{"compound": "Sn2GeSi3N8", "space_group": "Pm", "system": "ε_biax = +1.2% in the (001) plane", "method": "SevenNet-l3i5 (machine-learned potential)", "volume [Å³/atom]": 13}
{"compound": "ScAlSb2", "space_group": "R3m", "method": "HSE06", "theoretical band gap [eV]": 1.5}
{"compound": "Cs2PbO3", "space_group": "Cmcm", "system": "ε_biax = +2% in the (001) plane", "method": "MACE-MPA-0+D3(BJ) (machine-learned potential)", "volume [Å³/atom]": 23}
{"compound": "MgSnN2 (magnesium tin nitride)", "space_group": "I-42d", "method": "PBE", "mean electron effective mass [m_e]": 0.13}
{"compound": "Mg3Hg3Zn2S8", "space_group": "C2/m", "method": "r2SCAN", "theoretical smallest direct gap [eV]": 1.891}
{"compound": "Nb4VN5", "space_group": "I4/mmm", "method": "r2SCAN+D3(BJ)-ATM", "density of states within about 0.2 eV of the Fermi level [states/eV per atom]": 0.523, "spin polarisation near the Fermi level [%]": 25.88, "largest spin moment on one atom [μB]": 1.420}
{"compound": "RbAlSiO4", "space_group": "P63", "system": "on the lattice of KAlSiO4", "method": "PBE", "theoretical band gap [eV]": 5.0}
{"compound": "Mg3SbH3", "space_group": "Pm-3m", "method": "HSE06", "theoretical smallest direct gap [eV]": 2.334}
{"compound": "BaSrTi2O6 (BST50)", "space_group": "Fm-3m", "system": "-0.75% uniaxial deformation along [111]", "method": "PBEsol", "volume [Å³/atom]": 12}
{"compound": "K2PbSnO3", "space_group": "C2", "method": "SevenNet-l3i5 (machine-learned potential)", "bulk modulus [GPa]": 19}
{"compound": "SiC (silicon carbide)", "space_group": "P-6m2", "experiment": "SiC (phase not stated): band gap 3.26 eV", "method": "PBEsol", "theoretical band gap [eV]": 1.6}
{"compound": "YSc2InN4", "space_group": "I-4m2", "method": "PBE", "lattice constant a [Å]": 4.679, "lattice constant c [Å]": 9.338, "density [g/cm³]": 5.681, "mean distance to the nearest neighbour [Å]": 2.264, "shortest distance from Sc to its first shell of neighbours [Å]": 2.221, "longest distance from Sc to its first shell of neighbours [Å]": 2.342}